DFT results

beta-CaB2H8 (No. 84), strontium replacing calcium (Sr_Ca), 1 out of 4 by OFR2 → substitutional energy -0.31 eV